First-principles data

| formula | case | method | remark | result |
|---|---|---|---|---|
| a free-standing (001) film of 5 cation layers cut from antipolar orthorhombic (Pbca) HfO2 | indexed on a 10.0 × 5.2 × 5.0 Å cell, bare | r²SCAN on r²SCAN+rVV10 geometries | not checked against measurements | surface energy σ (mean of both faces) 1.93 J/m^2; energy measured from that of the bulk P21/c monoclinic structure 670.5 meV per cation; bulk energy of the parent phase with respect to monoclinic P21/c bulk 44.1 meV per cation; absolute value of the vacuum-level discontinuity across the film 0.00 eV |
| vacuum-separated ZrO2 (011) slab containing 4 cation planes and constructed from the non-centrosymmetric orthorhombic structure (space group Pca2_1) | polar direction c, 38 Å² surface cell with 1 F⁻ attached to the positive face and 1 O exchanged for F on the negative face | r²SCAN on r²SCAN+rVV10 geometries | not checked against measurements | surface energy σ (mean of both faces, relative to the crystal and free HF and H2O at 0 K) 0.81 J/m^2; relative energy ΔE with the bulk m-phase (P21/c) and isolated HF and H2O at 0 K as reference states 527.3 meV per cation; bulk energy of the parent phase with respect to monoclinic P21/c bulk 50.0 meV per cation; vacuum level offset ΔE_vac (positive polar face minus negative polar face) 1.80 eV |
| substrate-free Hf0.5Zr0.5O2 film 5 cation layers thick, cut parallel to the (101) plane of the tetragonal P42/nmc crystal | hkl relative to a 3.6 Å × 3.6 Å × 5.2 Å cell, alternating Hf and Zr cation planes, each surface covered with 1 NH3 per 45 Å² cell | r²SCAN+rVV10 | not checked against measurements; it may have no barrier to the lower form; only metastable | surface energy σ (mean of both faces, relative to the crystal and free NH3 at 0 K) 1.02 J/m^2; ΔE vs. bulk m-phase (P21/c) and free NH3 at 0 K 380.8 meV per cation; ΔE_ads per NH3 vs. the bare slab (exothermic if negative) -1.382 eV; energy relative to the most stable structure found for this film 17 meV per cation |
| freestanding ZnO thin film with (10-10) orientation and 6 cation layers derived from the wurtzite structure (P63mc) | (2×1) cell, 1 NH3(ads)/34 Å² on each side | one-shot HSE06 on r²SCAN+rVV10 orbitals and geometries | not checked against measurements | surface energy σ (mean of both faces, relative to the crystal and free NH3 at 0 K) 0.47 J/m^2; energy with respect to bulk wurtzite (P63mc) and gas-phase NH3 at 0 K 82.8 meV per cation; ΔE_ads per NH3 vs. the bare slab (exothermic if negative) -1.122 eV |